Relaxed structures from a DFT study of the etch step (*N)2SiF2 + HF(g) + HF(g) → (*N)SiF3 + *NH + HF(g) (HF breaking the Si-N back bond, with a second HF as the proton's relay; once the site has reacted with 1 HF) on β-Si3N4(10-10) with 4.5 NH2 and 4.5 NH per nm²

They can include metastable forms, forms that only their symmetry keeps from distorting, and reference structures, such as a clean host or a free molecule. Many lattices were held, and may come from another functional. Learned potentials proposed many of the starting structures, and made any amorphous part.

A slab (4 F, 31 H, 53 N and 36 Si atoms), relaxed in r2SCAN+rVV10 with the first 48 atoms held:
124
Lattice="11.5584 0 0 -1.5723 11.451 0 0 0 25" pbc="T T F"
H 10.96 0.42 6
H 8.77 2.33 6
H 6.58 4.23 6
H 4.39 6.14 6
H 2.2 8.05 6
H 0.01 9.96 6
H 4.84 0.96 7.16
H 2.65 2.87 7.16
H 0.46 4.78 7.16
H 9.83 6.69 7.16
H 7.64 8.6 7.16
H 5.45 10.5 7.16
Si 10.87 0.32 7.48
Si 8.68 2.23 7.48
Si 6.49 4.13 7.48
Si 4.31 6.04 7.48
Si 2.12 7.95 7.48
Si -0.07 9.86 7.48
N 5.23 0.48 7.96
N 9.25 0.66 7.98
N 3.04 2.39 7.96
N 7.06 2.57 7.98
N 0.86 4.29 7.96
N 4.87 4.48 7.98
N 10.23 6.2 7.96
N 2.68 6.39 7.98
N 8.04 8.11 7.96
N 0.49 8.3 7.98
N 5.85 10.02 7.96
N 9.86 10.21 7.98
N 0.35 1.51 8.18
N 9.72 3.42 8.18
N 7.54 5.33 8.18
N 5.35 7.24 8.18
N 3.16 9.15 8.18
N 0.97 11.05 8.18
Si 2 1.19 8.63
Si -0.19 3.1 8.63
Si 9.18 5 8.63
Si 6.99 6.91 8.63
Si 4.8 8.82 8.63
Si 2.61 10.73 8.63
Si 6.14 1.52 9
Si 3.95 3.42 9
Si 1.76 5.33 9
Si -0.43 7.24 9
Si 8.94 9.15 9
Si 6.75 11.06 9
N 7.252 0.602 9.933
N 5.075 2.513 9.946
N 2.884 4.414 9.95
N 0.687 6.305 9.935
N 10.043 8.226 9.936
N 7.862 10.131 9.938
N 2.095 1.27 10.372
N -0.088 3.179 10.366
N 9.279 5.091 10.366
N 7.086 7.002 10.361
N 4.91 8.931 10.367
N 2.75 10.858 10.379
Si 3.245 0.41 11.326
Si 1.039 2.279 11.341
Si 10.411 4.178 11.328
Si 8.223 6.097 11.323
Si 6.045 8.006 11.329
Si 3.872 9.913 11.302
Si 7.483 0.849 11.612
H 0.846 8.71 11.587
Si 5.243 2.712 11.662
Si 3.022 4.586 11.675
Si 0.812 6.446 11.66
Si 10.165 8.381 11.661
Si 8.027 10.292 11.657
N 9.073 0.441 12.05
N 0.246 8.024 12.044
N 6.892 2.383 12.099
N 2.462 6.177 12.129
N 9.68 9.985 12.116
N 4.661 4.26 12.157
N 4.247 1.442 12.292
N 2.006 3.343 12.282
N -0.218 5.25 12.291
N 9.133 7.184 12.29
N 6.925 9.133 12.27
N 4.784 11.094 12.35
N 9.549 3.163 12.434
N 7.336 5.102 12.425
N 5.12 7.003 12.386
N 0.176 1.266 12.458
N 3.019 8.994 12.494
N 0.855 10.861 12.502
H 5.593 0.258 12.709
Si 10.081 1.575 12.887
Si 7.927 3.548 12.939
Si 5.705 5.445 12.895
Si 3.496 7.347 12.901
Si -0.827 11.131 12.937
H 3.883 1.602 13.225
H 5.253 10.722 13.229
H 1.803 3.344 13.273
H -0.393 5.218 13.286
H 8.913 7.187 13.277
H 6.859 8.993 13.277
Si 1.9 9.884 13.471
F 2.742 10.837 14.429
N 9.792 1.183 14.517
F 1.12 8.973 14.508
N 7.852 3.478 14.633
N 5.622 5.238 14.598
N 3.39 7.123 14.59
F 6.032 10.739 14.622
N -0.858 11.018 14.639
H 9.036 0.531 14.741
H 4.674 5.353 14.946
H 6.989 3.849 15.024
H 2.482 7.168 15.03
H 5.985 9.537 14.973
H 9.824 11.325 15.045
H 8.122 2.607 15.065
H 6.181 5.934 15.091
H 4.086 7.642 15.124
F 5.976 8.492 15.105
H -0.542 10.165 15.077
H 10.116 1.729 15.301

A slab (4 F, 31 H, 53 N and 36 Si atoms), relaxed in r2SCAN+rVV10 with the first 48 atoms held:
124
Lattice="11.5584 0 0 -1.5723 11.451 0 0 0 25" pbc="T T F"
H 10.96 0.42 6
H 8.77 2.33 6
H 6.58 4.23 6
H 4.39 6.14 6
H 2.2 8.05 6
H 0.01 9.96 6
H 4.84 0.96 7.16
H 2.65 2.87 7.16
H 0.46 4.78 7.16
H 9.83 6.69 7.16
H 7.64 8.6 7.16
H 5.45 10.5 7.16
Si 10.87 0.32 7.48
Si 8.68 2.23 7.48
Si 6.49 4.13 7.48
Si 4.31 6.04 7.48
Si 2.12 7.95 7.48
Si -0.07 9.86 7.48
N 5.23 0.48 7.96
N 9.25 0.66 7.98
N 3.04 2.39 7.96
N 7.06 2.57 7.98
N 0.86 4.29 7.96
N 4.87 4.48 7.98
N 10.23 6.2 7.96
N 2.68 6.39 7.98
N 8.04 8.11 7.96
N 0.49 8.3 7.98
N 5.85 10.02 7.96
N 9.86 10.21 7.98
N 0.35 1.51 8.18
N 9.72 3.42 8.18
N 7.54 5.33 8.18
N 5.35 7.24 8.18
N 3.16 9.15 8.18
N 0.97 11.05 8.18
Si 2 1.19 8.63
Si -0.19 3.1 8.63
Si 9.18 5 8.63
Si 6.99 6.91 8.63
Si 4.8 8.82 8.63
Si 2.61 10.73 8.63
Si 6.14 1.52 9
Si 3.95 3.42 9
Si 1.76 5.33 9
Si -0.43 7.24 9
Si 8.94 9.15 9
Si 6.75 11.06 9
N 7.258 0.612 9.94
N 5.067 2.511 9.943
N 2.879 4.417 9.944
N 0.688 6.314 9.929
N 10.041 8.227 9.935
N 7.864 10.141 9.949
N 2.111 1.253 10.369
N -0.066 3.176 10.368
N 9.306 5.094 10.366
N 7.103 6.997 10.365
N 4.908 8.894 10.366
N 2.741 10.82 10.37
Si 3.275 0.4 11.32
Si 1.063 2.27 11.333
Si 10.434 4.185 11.324
Si 8.242 6.095 11.321
Si 6.056 8.003 11.331
Si 3.909 9.942 11.313
H 0.838 8.712 11.517
Si 0.822 6.454 11.647
Si 7.419 0.782 11.659
Si 5.229 2.69 11.661
Si 3.027 4.582 11.664
Si 10.171 8.382 11.654
Si 8.029 10.302 11.671
N 0.263 8.039 12.027
N 9.051 0.436 12.13
N 6.868 2.365 12.111
N 4.665 4.263 12.133
N 2.472 6.178 12.109
N 9.689 9.984 12.113
N 4.191 1.483 12.274
N 1.978 3.372 12.293
N -0.212 5.267 12.308
N 9.153 7.178 12.291
N 6.974 9.096 12.288
N 4.812 11.022 12.288
N 0.201 1.243 12.439
N 9.564 3.161 12.417
N 7.363 5.084 12.421
N 5.156 6.997 12.427
N 3.057 8.973 12.516
N 0.88 10.844 12.507
Si 10.117 1.576 12.881
Si 7.928 3.5 12.878
Si 5.725 5.415 12.882
Si 3.514 7.325 12.887
Si -0.805 11.115 12.925
H 5.191 10.574 13.112
H 2.222 3.011 13.207
H 0.12 4.835 13.16
H 4.27 1.259 13.256
H 9.254 6.92 13.262
H 7.062 8.833 13.263
Si 1.901 9.833 13.433
F 1.151 8.942 14.515
F 2.713 10.809 14.475
N 10.033 1.286 14.578
N 7.839 3.209 14.575
N 5.638 5.129 14.583
N 3.372 7.032 14.577
N -0.842 10.987 14.633
H 4.706 5.324 14.941
H 9.109 1.458 14.963
H 6.934 3.475 14.959
H 2.445 7.042 14.978
H 9.809 11.21 15.029
H 10.718 1.787 15.134
H 8.561 3.666 15.12
H 6.285 5.701 15.119
H -0.471 10.146 15.051
H 4.166 10.906 15.07
H 4.023 7.526 15.177
F 6.019 8.55 15.32
H 5.711 9.439 15.42
F 5.043 10.895 15.441

A slab (3 F, 30 H, 53 N and 36 Si atoms), relaxed in r2SCAN+rVV10 with the first 48 atoms held:
122
Lattice="11.5584 0 0 -1.5723 11.451 0 0 0 25" pbc="T T F"
H 10.96 0.42 6
H 8.77 2.33 6
H 6.58 4.23 6
H 4.39 6.14 6
H 2.2 8.05 6
H 0.01 9.96 6
H 4.84 0.96 7.16
H 2.65 2.87 7.16
H 0.46 4.78 7.16
H 9.83 6.69 7.16
H 7.64 8.6 7.16
H 5.45 10.5 7.16
Si 10.87 0.32 7.48
Si 8.68 2.23 7.48
Si 6.49 4.13 7.48
Si 4.31 6.04 7.48
Si 2.12 7.95 7.48
Si -0.07 9.86 7.48
N 5.23 0.48 7.96
N 9.25 0.66 7.98
N 3.04 2.39 7.96
N 7.06 2.57 7.98
N 0.86 4.29 7.96
N 4.87 4.48 7.98
N 10.23 6.2 7.96
N 2.68 6.39 7.98
N 8.04 8.11 7.96
N 0.49 8.3 7.98
N 5.85 10.02 7.96
N 9.86 10.21 7.98
N 0.35 1.51 8.18
N 9.72 3.42 8.18
N 7.54 5.33 8.18
N 5.35 7.24 8.18
N 3.16 9.15 8.18
N 0.97 11.05 8.18
Si 2 1.19 8.63
Si -0.19 3.1 8.63
Si 9.18 5 8.63
Si 6.99 6.91 8.63
Si 4.8 8.82 8.63
Si 2.61 10.73 8.63
Si 6.14 1.52 9
Si 3.95 3.42 9
Si 1.76 5.33 9
Si -0.43 7.24 9
Si 8.94 9.15 9
Si 6.75 11.06 9
N 7.257 0.606 9.942
N 5.074 2.519 9.933
N 2.872 4.407 9.943
N 0.69 6.325 9.943
N 10.049 8.23 9.937
N 7.857 10.142 9.943
N 2.116 1.239 10.378
N -0.06 3.188 10.361
N 9.301 5.088 10.366
N 7.104 6.991 10.367
N 4.92 8.895 10.357
N 2.705 10.796 10.378
Si 1.069 2.279 11.313
Si 10.434 4.183 11.316
Si 8.231 6.083 11.321
Si 6.035 7.982 11.33
Si 3.893 9.92 11.313
Si 3.288 0.393 11.366
Si 5.234 2.687 11.646
Si 7.397 0.769 11.661
Si 3.022 4.558 11.664
Si 0.828 6.462 11.67
Si 10.179 8.348 11.657
Si 7.979 10.284 11.657
N 6.869 2.357 12.108
N 4.664 4.25 12.118
N 2.471 6.14 12.116
H 0.907 8.755 12.093
N 9.643 9.953 12.071
N 9.028 0.418 12.155
N 0.224 8 12.168
N 4.216 1.493 12.28
N 1.977 3.347 12.309
N -0.215 5.254 12.31
N 9.145 7.155 12.313
N 6.966 9.064 12.289
N 4.792 11.022 12.26
N 0.137 1.262 12.377
N 9.552 3.163 12.409
N 7.363 5.063 12.421
N 5.173 6.95 12.43
N 3.147 8.886 12.46
N 0.816 11.025 12.643
Si -0.891 11.136 12.726
Si 10.081 1.585 12.865
Si 7.919 3.487 12.873
Si 5.727 5.381 12.88
Si 3.528 7.282 12.873
H 0.16 4.789 13.129
H 9.549 6.68 13.112
H 4.495 1.141 13.188
H 2.326 2.907 13.155
H 7.185 8.718 13.213
H 4.867 10.782 13.238
H 2.856 9.395 13.287
F 2.776 11.058 14.348
Si 1.124 10.979 14.385
N -0.812 10.832 14.493
N 10.12 1.322 14.583
N 7.836 3.166 14.566
N 5.625 5.1 14.582
N 3.306 7.046 14.572
H -1.12 9.9 14.751
H 6.912 3.358 14.946
H 2.334 7.012 14.859
H 0.2 0.052 15.022
H 9.194 1.39 14.998
H 4.711 5.352 14.953
H 10.7 2.011 15.057
H 8.517 3.664 15.13
H 6.324 5.596 15.124
F 2.585 0.911 15.212
H 3.786 7.697 15.183
F 1.197 9.556 15.157

A slab (3 F, 30 H, 53 N and 36 Si atoms), relaxed in r2SCAN+rVV10 with the first 48 atoms held:
122
Lattice="11.5584 0 0 -1.5723 11.451 0 0 0 25" pbc="T T F"
H 10.96 0.42 6
H 8.77 2.33 6
H 6.58 4.23 6
H 4.39 6.14 6
H 2.2 8.05 6
H 0.01 9.96 6
H 4.84 0.96 7.16
H 2.65 2.87 7.16
H 0.46 4.78 7.16
H 9.83 6.69 7.16
H 7.64 8.6 7.16
H 5.45 10.5 7.16
Si 10.87 0.32 7.48
Si 8.68 2.23 7.48
Si 6.49 4.13 7.48
Si 4.31 6.04 7.48
Si 2.12 7.95 7.48
Si -0.07 9.86 7.48
N 5.23 0.48 7.96
N 9.25 0.66 7.98
N 3.04 2.39 7.96
N 7.06 2.57 7.98
N 0.86 4.29 7.96
N 4.87 4.48 7.98
N 10.23 6.2 7.96
N 2.68 6.39 7.98
N 8.04 8.11 7.96
N 0.49 8.3 7.98
N 5.85 10.02 7.96
N 9.86 10.21 7.98
N 0.35 1.51 8.18
N 9.72 3.42 8.18
N 7.54 5.33 8.18
N 5.35 7.24 8.18
N 3.16 9.15 8.18
N 0.97 11.05 8.18
Si 2 1.19 8.63
Si -0.19 3.1 8.63
Si 9.18 5 8.63
Si 6.99 6.91 8.63
Si 4.8 8.82 8.63
Si 2.61 10.73 8.63
Si 6.14 1.52 9
Si 3.95 3.42 9
Si 1.76 5.33 9
Si -0.43 7.24 9
Si 8.94 9.15 9
Si 6.75 11.06 9
N 7.261 0.617 9.933
N 5.068 2.513 9.94
N 2.878 4.415 9.939
N 0.688 6.32 9.943
N 7.854 10.135 9.948
N 10.05 8.234 9.95
N 2.119 1.276 10.353
N -0.068 3.171 10.365
N 9.301 5.079 10.363
N 7.118 6.994 10.357
N 4.889 8.881 10.377
N 2.742 10.789 10.377
Si 3.264 0.389 11.3
Si 1.046 2.248 11.328
Si 10.425 4.163 11.318
Si 8.236 6.075 11.314
Si 6.057 7.988 11.309
Si 3.899 9.938 11.365
Si 7.418 0.783 11.646
Si 5.217 2.646 11.661
Si 3.005 4.531 11.653
Si 0.799 6.456 11.668
Si 10.164 8.361 11.683
Si 7.987 10.288 11.672
N 9.036 0.429 12.126
N 6.856 2.353 12.125
N 4.637 4.212 12.139
N 2.463 6.137 12.099
H 0.854 8.779 12.068
N 0.217 7.989 12.175
N 9.616 9.945 12.154
N 4.193 1.443 12.284
N 1.966 3.335 12.305
N -0.22 5.24 12.296
N 9.126 7.151 12.309
N 6.942 9.074 12.299
N 4.831 11.033 12.278
N 0.155 1.231 12.417
N 9.547 3.15 12.415
N 7.353 5.05 12.4
N 5.188 6.91 12.365
N 0.753 10.91 12.386
Si 3.562 7.266 12.738
N 3.227 8.941 12.654
Si 5.723 5.351 12.848
Si 10.095 1.573 12.892
Si 7.922 3.486 12.884
Si -0.865 11.096 12.866
H 2.335 2.877 13.13
H 4.484 1.009 13.153
H 0.027 4.859 13.2
H 9.424 6.743 13.186
H 7.215 8.686 13.193
H 1.302 10.587 13.173
H 5.148 10.663 13.164
F 2.864 10.887 14.347
Si 3.153 9.261 14.388
N 3.41 7.311 14.523
N 10.055 1.383 14.608
N 7.878 3.324 14.596
N 5.546 5.21 14.569
N -0.884 10.828 14.575
H 4.945 4.458 14.883
H 2.602 6.842 14.918
H -1.342 9.986 14.891
H 10.86 0.861 14.952
H 9.218 0.959 14.99
H 7.108 2.827 15.022
H 8.753 3.032 15.019
H 4.252 6.945 14.975
H 6.423 5.14 15.075
H -0.008 10.93 15.073
F 1.773 9.025 15.201
F 4.548 9.457 15.175

A slab (4 F, 31 H, 53 N and 36 Si atoms), relaxed in r2SCAN+rVV10 with the first 48 atoms held:
124
Lattice="11.5584 0 0 -1.5723 11.451 0 0 0 25" pbc="T T F"
H 10.96 0.42 6
H 8.77 2.33 6
H 6.58 4.23 6
H 4.39 6.14 6
H 2.2 8.05 6
H 0.01 9.96 6
H 4.84 0.96 7.16
H 2.65 2.87 7.16
H 0.46 4.78 7.16
H 9.83 6.69 7.16
H 7.64 8.6 7.16
H 5.45 10.5 7.16
Si 10.87 0.32 7.48
Si 8.68 2.23 7.48
Si 6.49 4.13 7.48
Si 4.31 6.04 7.48
Si 2.12 7.95 7.48
Si -0.07 9.86 7.48
N 5.23 0.48 7.96
N 9.25 0.66 7.98
N 3.04 2.39 7.96
N 7.06 2.57 7.98
N 0.86 4.29 7.96
N 4.87 4.48 7.98
N 10.23 6.2 7.96
N 2.68 6.39 7.98
N 8.04 8.11 7.96
N 0.49 8.3 7.98
N 5.85 10.02 7.96
N 9.86 10.21 7.98
N 0.35 1.51 8.18
N 9.72 3.42 8.18
N 7.54 5.33 8.18
N 5.35 7.24 8.18
N 3.16 9.15 8.18
N 0.97 11.05 8.18
Si 2 1.19 8.63
Si -0.19 3.1 8.63
Si 9.18 5 8.63
Si 6.99 6.91 8.63
Si 4.8 8.82 8.63
Si 2.61 10.73 8.63
Si 6.14 1.52 9
Si 3.95 3.42 9
Si 1.76 5.33 9
Si -0.43 7.24 9
Si 8.94 9.15 9
Si 6.75 11.06 9
N 7.263 0.609 9.939
N 5.068 2.509 9.944
N 2.879 4.414 9.938
N 0.684 6.31 9.925
N 10.043 8.226 9.936
N 7.87 10.147 9.944
N 2.117 1.266 10.365
N -0.068 3.181 10.366
N 9.301 5.104 10.364
N 7.085 6.996 10.366
N 4.91 8.921 10.38
N 2.728 10.803 10.375
Si 3.282 0.416 11.316
Si 1.069 2.282 11.331
Si 10.434 4.194 11.322
Si 8.237 6.102 11.319
Si 6.059 8.019 11.339
Si 3.931 9.983 11.334
H 0.843 8.733 11.507
Si 0.822 6.462 11.637
Si 7.458 0.822 11.651
Si 5.24 2.703 11.661
Si 3.034 4.591 11.651
Si 10.176 8.378 11.653
Si 8.03 10.325 11.664
N 0.277 8.053 12.018
N 9.093 0.472 12.112
N 6.884 2.394 12.106
N 4.673 4.283 12.119
N 2.48 6.2 12.064
N 9.684 9.974 12.122
N 4.199 1.496 12.273
N 1.985 3.389 12.278
N -0.207 5.28 12.292
N 9.155 7.181 12.288
N 6.993 9.105 12.279
N 4.831 11.086 12.267
N 0.223 1.249 12.441
N 9.564 3.184 12.418
N 7.36 5.108 12.429
N 5.154 7.023 12.457
N 0.877 10.866 12.499
N 3.139 9.033 12.637
Si 10.142 1.621 12.921
Si 7.936 3.529 12.891
Si 5.724 5.428 12.893
Si 3.497 7.316 12.888
Si -0.814 11.11 12.883
H 2.096 3.129 13.249
H -0.04 4.957 13.235
H 7.194 8.788 13.219
H 4.191 1.335 13.271
H 9.074 7.057 13.288
H 4.688 11.112 13.267
Si 1.884 9.889 13.488
H 4.469 9.304 14.004
F 1.151 8.955 14.537
F 2.649 10.9 14.48
N 10.135 1.543 14.624
N 7.857 3.24 14.581
N 5.63 5.127 14.588
N 3.244 6.934 14.55
N -1.001 10.854 14.576
H 2.28 6.755 14.799
F 4.981 9.347 14.815
H 4.696 5.304 14.947
H -1.233 9.919 14.88
H 10.664 0.763 14.999
H 6.97 3.518 14.991
H 6.295 8.408 15.017
H 9.23 1.64 15.066
H 8.62 3.631 15.122
H 6.276 5.699 15.125
F 7.098 7.922 15.119
H -0.338 11.266 15.221
H 3.663 7.514 15.266

A slab (4 F, 31 H, 53 N and 36 Si atoms), relaxed in r2SCAN+rVV10 with the first 48 atoms held:
124
Lattice="11.5584 0 0 -1.5723 11.451 0 0 0 25" pbc="T T F"
H 10.96 0.42 6
H 8.77 2.33 6
H 6.58 4.23 6
H 4.39 6.14 6
H 2.2 8.05 6
H 0.01 9.96 6
H 4.84 0.96 7.16
H 2.65 2.87 7.16
H 0.46 4.78 7.16
H 9.83 6.69 7.16
H 7.64 8.6 7.16
H 5.45 10.5 7.16
Si 10.87 0.32 7.48
Si 8.68 2.23 7.48
Si 6.49 4.13 7.48
Si 4.31 6.04 7.48
Si 2.12 7.95 7.48
Si -0.07 9.86 7.48
N 5.23 0.48 7.96
N 9.25 0.66 7.98
N 3.04 2.39 7.96
N 7.06 2.57 7.98
N 0.86 4.29 7.96
N 4.87 4.48 7.98
N 10.23 6.2 7.96
N 2.68 6.39 7.98
N 8.04 8.11 7.96
N 0.49 8.3 7.98
N 5.85 10.02 7.96
N 9.86 10.21 7.98
N 0.35 1.51 8.18
N 9.72 3.42 8.18
N 7.54 5.33 8.18
N 5.35 7.24 8.18
N 3.16 9.15 8.18
N 0.97 11.05 8.18
Si 2 1.19 8.63
Si -0.19 3.1 8.63
Si 9.18 5 8.63
Si 6.99 6.91 8.63
Si 4.8 8.82 8.63
Si 2.61 10.73 8.63
Si 6.14 1.52 9
Si 3.95 3.42 9
Si 1.76 5.33 9
Si -0.43 7.24 9
Si 8.94 9.15 9
Si 6.75 11.06 9
N 7.255 0.61 9.942
N 5.08 2.524 9.936
N 2.87 4.405 9.945
N 0.689 6.323 9.945
N 10.051 8.233 9.941
N 7.859 10.135 9.938
N 2.113 1.242 10.379
N -0.068 3.192 10.36
N 9.296 5.084 10.368
N 7.105 6.999 10.364
N 4.917 8.897 10.352
N 2.708 10.809 10.38
Si 1.058 2.28 11.31
Si 10.429 4.183 11.323
Si 8.228 6.088 11.317
Si 6.03 7.983 11.324
Si 3.891 9.923 11.308
Si 3.289 0.405 11.367
Si 7.981 10.279 11.646
Si 7.394 0.762 11.663
Si 5.241 2.693 11.651
Si 3.018 4.552 11.668
Si 0.826 6.457 11.674
Si 10.182 8.344 11.663
N 9.031 0.409 12.117
N 6.874 2.352 12.138
N 4.663 4.253 12.12
N 2.466 6.129 12.127
H 0.91 8.75 12.068
N 9.645 9.95 12.09
N 0.227 7.999 12.169
N 4.231 1.49 12.28
N 1.975 3.338 12.303
N -0.222 5.254 12.312
N 9.141 7.157 12.308
N 6.959 9.071 12.28
N 4.793 11.011 12.276
N 0.11 1.263 12.353
N 9.552 3.17 12.439
N 7.351 5.071 12.41
N 5.161 6.959 12.419
N 3.122 8.876 12.423
N 0.811 11.048 12.658
Si -0.9 11.155 12.719
Si 10.057 1.582 12.867
Si 7.914 3.508 12.885
Si 5.718 5.394 12.88
Si 3.518 7.285 12.873
H 9.498 6.711 13.143
H 4.538 1.13 13.174
H 2.259 2.944 13.193
H 0.111 4.817 13.163
H 7.064 8.806 13.25
H 2.724 9.369 13.212
H 5.071 10.611 13.164
Si 1.083 11.057 14.4
F 2.77 11.073 14.379
N -0.844 10.997 14.511
N 9.997 1.321 14.588
N 7.864 3.302 14.603
N 5.606 5.13 14.582
N 3.306 7.077 14.57
H 9.55 0.434 14.809
H 4.692 5.411 14.936
H 2.347 6.976 14.88
H -1.198 10.126 14.895
H 0.248 0.332 14.968
H 9.38 2.014 15.013
H 6.923 3.401 14.976
H 4.014 10.281 15.025
H 8.442 3.98 15.091
H 6.3 5.639 15.12
F 2.635 1.008 15.187
H 3.775 7.756 15.16
F 1.128 9.658 15.206
F 4.8 9.793 15.218

A slab (4 F, 31 H, 53 N and 36 Si atoms), relaxed in r2SCAN+rVV10 with the first 48 atoms held:
124
Lattice="11.5584 0 0 -1.5723 11.451 0 0 0 25" pbc="T T F"
H 10.96 0.42 6
H 8.77 2.33 6
H 6.58 4.23 6
H 4.39 6.14 6
H 2.2 8.05 6
H 0.01 9.96 6
H 4.84 0.96 7.16
H 2.65 2.87 7.16
H 0.46 4.78 7.16
H 9.83 6.69 7.16
H 7.64 8.6 7.16
H 5.45 10.5 7.16
Si 10.87 0.32 7.48
Si 8.68 2.23 7.48
Si 6.49 4.13 7.48
Si 4.31 6.04 7.48
Si 2.12 7.95 7.48
Si -0.07 9.86 7.48
N 5.23 0.48 7.96
N 9.25 0.66 7.98
N 3.04 2.39 7.96
N 7.06 2.57 7.98
N 0.86 4.29 7.96
N 4.87 4.48 7.98
N 10.23 6.2 7.96
N 2.68 6.39 7.98
N 8.04 8.11 7.96
N 0.49 8.3 7.98
N 5.85 10.02 7.96
N 9.86 10.21 7.98
N 0.35 1.51 8.18
N 9.72 3.42 8.18
N 7.54 5.33 8.18
N 5.35 7.24 8.18
N 3.16 9.15 8.18
N 0.97 11.05 8.18
Si 2 1.19 8.63
Si -0.19 3.1 8.63
Si 9.18 5 8.63
Si 6.99 6.91 8.63
Si 4.8 8.82 8.63
Si 2.61 10.73 8.63
Si 6.14 1.52 9
Si 3.95 3.42 9
Si 1.76 5.33 9
Si -0.43 7.24 9
Si 8.94 9.15 9
Si 6.75 11.06 9
N 7.257 0.608 9.942
N 5.068 2.513 9.941
N 2.882 4.415 9.936
N 0.683 6.305 9.933
N 10.038 8.225 9.934
N 7.864 10.145 9.947
N 2.126 1.271 10.374
N -0.087 3.162 10.361
N 9.294 5.087 10.364
N 7.097 6.993 10.368
N 4.913 8.901 10.368
N 2.748 10.837 10.376
Si 3.254 0.389 11.327
Si 1.049 2.266 11.329
Si 10.42 4.17 11.32
Si 8.232 6.085 11.322
Si 6.053 8.001 11.335
Si 3.899 9.927 11.317
H 0.837 8.704 11.592
Si 7.431 0.782 11.655
Si 5.232 2.712 11.65
Si 3.017 4.581 11.653
Si 0.811 6.437 11.655
Si 10.163 8.374 11.657
Si 8.033 10.306 11.67
N 0.24 8.01 12.044
N 9.05 0.435 12.143
N 6.858 2.357 12.104
N 4.661 4.27 12.109
N 2.464 6.166 12.113
N 9.686 9.978 12.108
N 2 3.35 12.251
N -0.224 5.246 12.305
N 9.133 7.173 12.299
N 6.968 9.103 12.287
N 4.783 11.045 12.285
N 0.194 1.231 12.421
N 4.22 1.457 12.366
N 9.547 3.153 12.412
N 7.354 5.074 12.424
N 5.151 6.999 12.438
N 3.04 8.964 12.502
N 0.876 10.827 12.499
H 4.909 0.818 12.793
Si 10.123 1.578 12.898
Si 7.919 3.49 12.885
Si 5.715 5.409 12.887
Si 3.498 7.323 12.886
Si -0.806 11.109 12.933
H -0.014 4.894 13.231
H 9.354 6.83 13.225
H 7.175 8.769 13.22
H 5.034 10.684 13.198
H 1.845 3.311 13.252
H 3.623 1.852 13.546
Si 1.919 9.851 13.47
F 2.774 10.774 14.449
F 1.135 8.938 14.505
N 10.095 1.325 14.592
F 3.305 2.104 14.55
N 7.826 3.165 14.569
N 5.626 5.094 14.573
N 3.323 7.022 14.568
N -0.848 10.965 14.627
H 2.382 6.88 14.909
H 9.195 1.5 15.023
H 1.968 2.529 14.984
H 6.909 3.366 14.96
H 4.698 5.225 14.962
H 10.827 1.831 15.086
F 1.118 2.983 15.126
H 8.534 3.613 15.141
H 6.289 5.603 15.146
H -0.456 10.148 15.07
H 9.839 11.252 15.058
H 3.829 7.608 15.221

A slab (4 F, 31 H, 53 N and 36 Si atoms), relaxed in r2SCAN+rVV10 with the first 48 atoms held:
124
Lattice="11.5584 0 0 -1.5723 11.451 0 0 0 25" pbc="T T F"
H 10.96 0.42 6
H 8.77 2.33 6
H 6.58 4.23 6
H 4.39 6.14 6
H 2.2 8.05 6
H 0.01 9.96 6
H 4.84 0.96 7.16
H 2.65 2.87 7.16
H 0.46 4.78 7.16
H 9.83 6.69 7.16
H 7.64 8.6 7.16
H 5.45 10.5 7.16
Si 10.87 0.32 7.48
Si 8.68 2.23 7.48
Si 6.49 4.13 7.48
Si 4.31 6.04 7.48
Si 2.12 7.95 7.48
Si -0.07 9.86 7.48
N 5.23 0.48 7.96
N 9.25 0.66 7.98
N 3.04 2.39 7.96
N 7.06 2.57 7.98
N 0.86 4.29 7.96
N 4.87 4.48 7.98
N 10.23 6.2 7.96
N 2.68 6.39 7.98
N 8.04 8.11 7.96
N 0.49 8.3 7.98
N 5.85 10.02 7.96
N 9.86 10.21 7.98
N 0.35 1.51 8.18
N 9.72 3.42 8.18
N 7.54 5.33 8.18
N 5.35 7.24 8.18
N 3.16 9.15 8.18
N 0.97 11.05 8.18
Si 2 1.19 8.63
Si -0.19 3.1 8.63
Si 9.18 5 8.63
Si 6.99 6.91 8.63
Si 4.8 8.82 8.63
Si 2.61 10.73 8.63
Si 6.14 1.52 9
Si 3.95 3.42 9
Si 1.76 5.33 9
Si -0.43 7.24 9
Si 8.94 9.15 9
Si 6.75 11.06 9
N 7.26 0.612 9.943
N 5.067 2.512 9.943
N 2.878 4.416 9.944
N 0.688 6.314 9.93
N 10.041 8.227 9.934
N 7.866 10.141 9.95
N 2.115 1.258 10.367
N -0.068 3.173 10.368
N 9.303 5.092 10.364
N 7.104 7 10.365
N 4.906 8.896 10.367
N 2.742 10.82 10.369
Si 3.281 0.407 11.315
Si 1.061 2.268 11.333
Si 10.428 4.179 11.324
Si 8.235 6.088 11.318
Si 6.052 8.002 11.33
Si 3.908 9.944 11.317
H 0.824 8.697 11.478
Si 0.82 6.446 11.649
Si 7.428 0.783 11.666
Si 5.231 2.69 11.661
Si 3.025 4.579 11.663
Si 10.165 8.363 11.652
Si 8.018 10.305 11.674
N 0.262 8.038 12.021
N 9.064 0.44 12.139
N 6.866 2.363 12.116
N 4.662 4.262 12.131
N 2.468 6.175 12.11
N 9.675 9.958 12.123
N 4.192 1.484 12.276
N 1.974 3.372 12.289
N -0.22 5.266 12.309
N 9.148 7.165 12.297
N 6.969 9.094 12.289
N 4.814 11.023 12.29
N 0.206 1.231 12.436
N 9.553 3.158 12.409
N 7.353 5.08 12.411
N 5.151 6.996 12.424
N 3.047 8.973 12.516
N 0.87 10.853 12.495
Si 10.125 1.598 12.923
Si 7.924 3.502 12.882
Si 5.72 5.414 12.88
Si 3.51 7.324 12.886
Si -0.822 11.096 12.877
H 5.178 10.586 13.127
H 4.316 1.229 13.246
H 2.18 3.042 13.223
H 0.093 4.837 13.171
H 9.331 6.837 13.235
H 7.06 8.828 13.263
Si 1.861 9.807 13.419
F 1.128 8.912 14.507
F 2.651 10.8 14.476
N 10.113 1.516 14.628
N 7.853 3.233 14.576
N 5.638 5.13 14.581
N 3.369 7.03 14.576
N -1.004 10.848 14.575
H 4.708 5.327 14.942
H -1.153 9.896 14.875
H 10.632 0.724 14.995
H 6.97 3.517 14.989
H 2.443 7.033 14.978
H 9.201 1.605 15.058
H 8.622 3.622 15.108
H 6.288 5.701 15.114
H 4.092 10.844 15.077
H 4.022 7.517 15.179
H -0.351 11.298 15.205
F 6.009 8.51 15.329
H 5.664 9.385 15.427
F 4.963 10.817 15.461
